DFT results

| Formula | Space group | Case | Functional | Remark | Result |
|---|---|---|---|---|---|
| titanium molybdenum germanide Ti2MoGe6 | C222, no. 21 | - | rMS-RPBEl | doubtful: it includes the strain energy of another functional's geometry | heat of formation -0.41 eV/atom |
| iron nickel phosphide FeNi5P | P4/mmm, no. 123 | - | WC | - | electronic DOS in a window of about ±0.4 eV centered on the Fermi energy 0.620 states/eV per atom; spin polarization near the Fermi level -32.89 %; maximum spin magnetic moment on a single atom 3.058 μ_B |
| AuCu2Sn3 | P-3m1 | neutral O interstitial, 36-atom cell | r²SCAN | - | electronic DOS in a window of about ±0.4 eV centered on the Fermi energy 0.326 states/eV per atom |
| Cd4S3Te | Cm | - | Stillinger-Weber (force field) | - | volume 26.9 Å3/atom |
| rubidium tin chloride RbSnCl3 | P2_1/m, no. 11 | (100) slab, d_slab = 11.0 Å | r²SCAN+D3(BJ)-ATM | - | EA 2.54 eV |
| strontium aluminum bismuth oxide Sr2AlBiO6 | P2_1/c, no. 14 | Ge_{Al}, 1 in every 4 substituted | WC | doubtful: it includes the strain energy of another functional's geometry | substitution energy E_sub 3.07 eV |
| calcium copper oxide CaCuO2 | Cmcm, no. 63 | (001) slab, d_slab = 3.8 Å | HSE | - | ionization potential (IP) 5.09 eV |
| Pb5Sn3S4Se4 | Pmm2, no. 25 | In_{Sn} (site 3 of 3), 1 in every 6 substituted | HSE | doubtful: it includes the strain energy of another functional's geometry | substitution energy E_sub 0.14 eV |
| Pt2NiCuAl6 | P3m1 | (11-20) surface, 6.2 Å film | HSE | doubtful: it includes the strain energy of another functional's geometry | surface energy σ 1.55 J m⁻² |
| ordered SrAs2.5P0.5 | Cm, no. 8 | - | GGA-PBEsol | - | calculated VBM–CBM gap 0.00 eV |
| La2ScAlO6 | R-3 | - | DSH | - | calculated VBM–CBM gap 7.15 eV |
| KRbSn2S2O | C2/m, no. 12 | - | LDA | - | calculated VBM–CBM gap 0.58 eV |